DFT results

[r²SCAN] MoCoGaC in #187: energy relative to the P-3m1 structure = 17.09 meV/atom
[SCAN+rVV10] ZnAs2 (zinc diarsenide) in #205 (remark: doubtful): energy relative to the P-3m1 structure = 10.48 meV/atom
[LDA] MgTe in F-43m (remark: doubtful: it includes the strain energy of another functional's geometry): energy relative to the P-3m1 structure = -87.26 meV/atom
[MACE-MPA-0 (machine-learned potential)] Zn2InSb2 in #139: energy relative to the P-3m1 structure = 51.90 meV/atom
[WC] PtAuPb2 in #51 (remark: doubtful: it includes the strain energy of another functional's geometry): energy relative to the P-3m1 structure = 41.39 meV/atom
[LDA] Nb2CSe2 in #166, initial structure: C2/m (remark: doubtful: it includes the strain energy of another functional's geometry): energy relative to the P-3m1 structure = 4.67 meV/atom
[RPA@r2SCAN] NiO2 (nickel dioxide) in #225: energy relative to the P-3m1 structure = 476.9 meV/atom
[LDA] SrTiV2O8 in #164, initial structure: P-3 (remark: doubtful: it includes the strain energy of another functional's geometry): energy relative to the P-3m1 structure = 0.01 meV/atom
[RPA@r2SCAN] Au3In2 in #166: energy relative to the P-3m1 structure = 80.33 meV/atom